[r2SCAN] Zn8SSe7 (R3m, no. 160), neutral Zn vacancy (site 6 of 8), 48-atom cell: mean radial shift ⟨Δr⟩ of the defect's first neighbours (negative if inward) = -0.119 Å, max. displacement of host atoms = 0.129 Å
[r2SCAN] CaY2SnN (P4/mmm, no. 123), neutral Y-on-Ca antisite, 30-atom cell: mean radial shift ⟨Δr⟩ of the defect's first neighbours (negative if inward) = -0.038 Å, max. displacement of host atoms = 0.039 Å
[r2SCAN] Au12AgIn3 (Amm2, no. 38), neutral In vacancy (site 2 of 2), 32-atom cell: mean radial shift ⟨Δr⟩ of the defect's first neighbours (negative if inward) = -0.060 Å, max. displacement of host atoms = 0.123 Å
[PBEsol] Mn2RhGa (F-43m, no. 216), neutral Rh vacancy, 32-atom cell (remark: not the ground state; doubtful): mean radial shift ⟨Δr⟩ of the defect's first neighbours (negative if inward) = -0.189 Å, max. displacement of host atoms = 0.293 Å
[r2SCAN] Ag2Cr3TaS8 (P2/m, no. 10), neutral Cr vacancy (site 1 of 2), 28-atom cell (remark: not the ground state): mean radial shift ⟨Δr⟩ of the defect's first neighbours (negative if inward) = 0.065 Å, max. displacement of host atoms = 0.230 Å
[HSE06] Cd3ZnSe2Te2 (Pmm2), neutral Zn-on-Cd antisite (site 3 of 3), 32-atom cell: mean radial shift ⟨Δr⟩ of the defect's first neighbours (negative if inward) = -0.140 Å, max. displacement of host atoms = 0.145 Å
[r2SCAN] Mn3Si2Te6 (P-31c, no. 163), neutral Te-on-Si antisite, 44-atom cell (remark: not the ground state): mean radial shift ⟨Δr⟩ of the defect's first neighbours (negative if inward) = 0.302 Å, max. displacement of host atoms = 0.485 Å
[r2SCAN] Ag4BiSb (F-43m, no. 216), neutral Ag-on-Sb antisite, 48-atom cell: mean radial shift ⟨Δr⟩ of the defect's first neighbours (negative if inward) = -0.067 Å, max. displacement of host atoms = 0.201 Å
[r2SCAN] Hf4Nb2TiC7 (Imm2, no. 44), neutral Hf vacancy (site 1 of 4), 28-atom cell: mean radial shift ⟨Δr⟩ of the defect's first neighbours (negative if inward) = 0.081 Å, max. displacement of host atoms = 0.111 Å
[r2SCAN] Ag2SnSbTe4 (P2/m), neutral Ag-on-Sb antisite, 32-atom cell: mean radial shift ⟨Δr⟩ of the defect's first neighbours (negative if inward) = -0.012 Å, max. displacement of host atoms = 0.147 Å
[r2SCAN+D3(BJ)] In8Te3Se4S (P3m1, no. 156), neutral S-on-Te antisite (site 2 of 3), 48-atom cell: mean radial shift ⟨Δr⟩ of the defect's first neighbours (negative if inward) = -0.137 Å, max. displacement of host atoms = 0.137 Å
[r2SCAN] Au3Zn13 (Amm2, no. 38), neutral Au-on-Zn antisite (site 4 of 7), 32-atom cell: mean radial shift ⟨Δr⟩ of the defect's first neighbours (negative if inward) = 0.033 Å, max. displacement of host atoms = 0.103 Å
[r2SCAN] Ga2Al2AsSb3 (Pm), neutral Sb vacancy (site 6 of 6), 32-atom cell: mean radial shift ⟨Δr⟩ of the defect's first neighbours (negative if inward) = -0.242 Å, max. displacement of host atoms = 0.993 Å